When delafossite copper aluminum oxide (space group R-3m, no. 166) is calculated with DFT (r2SCAN), the formation energy is -2.29 eV atom⁻¹.
When TaSbRh₆ (space group P4/mmm, no. 123) ((1+1) SL) is calculated with OFR2 (remark: doubtful: it includes the strain energy of another functional's geometry), the formation energy is -0.44 eV atom⁻¹.
When Nb2Ta2Co6AgIr (space group R3m) (1 + 1 superlattice) is calculated with BEEF-vdW (remark: doubtful: it includes the strain energy of another functional's geometry), the formation energy is -0.01 eV atom⁻¹.
We ran MACE-MPA-0 (machine-learned potential) on TiNbC (space group P3m1, no. 156) ((3+3) SL) and found that its formation energy is -0.59 eV atom⁻¹.